Simulation summary

Calculations on the aqueous species Bi(NH$_3$)(OH)(H$_2$O)$_4$²⁺ (octahedral structure, 2S + 1 = 1) with B3LYP-D4/C-PCM with 12 explicit outer waters yield a mean coordination bond length ⟨Bi–NH3⟩ of 2.356 Å, an average Bi–O distance to the hydroxo ligands of 2.175 Å, an average Bi–O$_w$ bond distance of 2.609 Å, a number of hydrogen bonds accepted from the solute by outer-shell water molecules of 11 and a number of solute–outer water hydrogen bonds with the solute as acceptor of 6.